First-principles data

Within DFT-PBEsol, the (0001) face of rhombohedral Al<sub>2</sub>Ge<sub>2</sub>Ni<sub>3</sub> in R-3m, rhombohedral (spin polarization neglected) is found to have a work function of 4.9 eV.

Within DFT-r2SCAN, the (010) face of orthorhombic AlHfNTi<sub>2</sub> in Cmcm, orthorhombic is found to have a work function of 4.8 eV.

GdAG garnet was studied in DFT-HSE06, where its calculated E<sub>g</sub>^dir equals 5.99 eV. Experiment gives it an optical gap of 5.87 eV (garnet, UV/vis absorption).

monoclinic AgCsHfSTe<sub>2</sub> in P2<sub>1</sub>/m, monoclinic was studied in r2SCAN+rVV10, where its mean atomic volume equals 30 Å³ per atom.

Within r2SCAN+rVV10, monoclinic Rh<sub>2</sub>SnTe in P2<sub>1</sub>/m, monoclinic is found to have a mean atomic volume of 19 Å³ per atom.

Within r2SCAN+rVV10, the (110) surface of La2Rh4Pb3 in Cmce is found to have a specific surface energy of 1.1 J/m^2.

The (100) face of monoclinic AlGePt<sub>3</sub>Si in P2<sub>1</sub>/c, monoclinic (slab: large) was studied in the study of adsorption in BEEF-vdW (on RPBE's structures), where its standard deviation of the hydrogen adsorption energy over the BEEF-vdW ensemble equals 0.14 eV, its σ(E<sub>ads</sub>) of CO from the BEEF-vdW ensemble equals 0.16 eV and its BEEF-vdW ensemble spread of the difference between the H* and CO* binding energies equals 0.12 eV.

Within DFT-r2SCAN, monoclinic C<sub>6</sub>NbTa<sub>5</sub> in C2/m, monoclinic is found to have an elastic shear modulus of 229 GPa and a Young's modulus of 559 GPa.